{"compound": "BiMnO3", "space_group": "Pnma", "system": "(100) surface, 5.6 Å film", "method": "r2SCAN meta-GGA", "magnetic moment [μB/atom]": 0.80}
{"compound": "Sc2IrCo", "space_group": "Fm-3m", "system": "(1 1 0) facet, 11.1 Å slab", "method": "HISS", "magnetic moment [μB/atom]": 0.24}
{"compound": "NpIr2Si2", "space_group": "P4/nmm", "system": "(100) surface, 6.1 Å film", "method": "DFT (PBEsol)", "remark": "not the ground state", "magnetic moment [μB/atom]": 0.79}
{"compound": "MnFe3", "space_group": "P6_3/mmc", "system": "(0001) facet, 9.7 Å slab", "method": "r2SCAN meta-GGA", "magnetic moment [μB/atom]": 3.11}
{"compound": "perovskite ScVO3", "method": "WC", "magnetic moment [μB/atom]": 0.40}
{"compound": "MnFe7", "space_group": "Cmmm", "system": "(1 0 0) facet, 5.6 Å slab", "method": "HSE12s", "magnetic moment [μB/atom]": 3.21}
{"compound": "FeIr3Ga2", "space_group": "P4/mmm", "method": "DFT (PBEsol)", "magnetic moment [μB/atom]": 0.66}
{"compound": "MnPd4Cu4", "space_group": "I4/mmm", "method": "DFT-LDA", "magnetic moment [μB/atom]": 0.47}
{"compound": "Ti3Ni", "system": "thin film exposing the (001) face, thickness of about 8 Å, with substitution of the outermost Ni by Pt", "method": "DFT (PBEsol)", "magnetic moment [μB/atom]": 0.04}
{"compound": "CsRbCdNiF6", "space_group": "F-43m", "method": "PBEsol+U+SOC", "remark": "not the ground state", "magnetic moment [μB/atom]": 0.20}
{"compound": "Mn2Fe3Pt2Ni3", "space_group": "P4mm", "system": "(1 1 0) facet, 3.7 Å slab", "method": "DFT (PBEsol)", "remark": "not the ground state", "magnetic moment [μB/atom]": 1.99}
{"compound": "Ni8Sb", "space_group": "I4/mmm", "system": "(0 0 1) facet, 3.6 Å slab", "method": "HSE06 hybrid DFT", "remark": "doubtful: the cells may be in different spin or electronic states, so their differences needn't come from the stated change", "magnetic moment [μB/atom]": 0.78}
{"compound": "MnFeS3", "space_group": "P2_1/m", "system": "(0 1 0) facet, 4.8 Å slab", "method": "DFT (PBEsol)", "remark": "doubtful", "magnetic moment [μB/atom]": 0.08}
{"compound": "SmOBr", "space_group": "P4/nmm", "system": "(1 0 0) facet, 7.8 Å slab", "method": "DFT (PBEsol)", "magnetic moment [μB/atom]": 1.67}
{"compound": "Cs2UBr6", "space_group": "Fm-3m", "system": "(1 1 1) facet, 6.4 Å slab", "method": "DFT (PBEsol)", "magnetic moment [μB/atom]": 0.22}
{"compound": "CrAu8Ag2", "space_group": "P-1", "system": "(0 0 1) facet, 7.6 Å slab", "method": "DFT (PBEsol)", "remark": "not the ground state", "magnetic moment [μB/atom]": 0.37}